Calculated properties

| formula | symmetry | system | theory | calculated VBM–CBM gap [eV] | experiment |
|---|---|---|---|---|---|
| TiSiC2 | P63mc | +1.5% uniaxial strain along [11-20] | mBJ | 1.76 | - |
| SrCaMg2Ag4 | Pmm2 | -1.2% biaxial strain in the (010) plane | HSE06 hybrid DFT | 0.00 | - |
| orthorhombic C1 N3 Zr4 | Cmmm | - | WC | 0.00 | - |
| tetragonal Ge1 Hf2 O8 Si1 | I-4 | (001) in-plane biaxial strain of +0.5% | HSE06@PBE | 6.52 | - |
| rhombohedral Al5 N3 P1 Sb1 | R3m | - | r2SCAN meta-GGA | 0.00 | - |
| tetragonal Ba2 Ge1 O4 | I4/mmm | - | HSE06 hybrid DFT | 4.12 | - |
| Co3CuAl4 | P4/mmm | - | r2SCAN meta-GGA | 0.00 | - |
| hexagonal C1 Ga1 W2 | P6$_{3}$/mmc | - | r2SCAN meta-GGA | 0.00 | - |
| face-centered cubic Ar | - | - | DD-r²SCANH | 14.49 | band gap 14.2 eV (fcc) |
| monoclinic Fe2 Mn1 | C2/m | under uniaxial strain of +3% in the [010] direction, other dimensions fixed | r2SCAN meta-GGA | 0.00 | - |
| Ga6TeSe2S3 | P3m1 | - | r²SCAN+D3(BJ) | 0.45 | - |
| Y2Ga2Ti2N | I4/mmm | - | r2SCAN meta-GGA | 0.00 | - |
| orthorhombic Ta1 V6 Zr1 | Amm2 | in the unit cell of ZrTaNb$_{6}$ | HSEsol | 0.00 | - |
| monoclinic Pb7 S5 Se2 | C2/m | (001) in-plane biaxial strain of +3% | MS-PBEl | 0.34 | - |
| monoclinic Ag1 F6 Rb2 Tl1 | C2/m | uniaxial [100] strain of -1% | r2SCAN meta-GGA | 0.95 | - |
| ReNi7 | Fm-3m | - | DFT-LDA | 0.00 | - |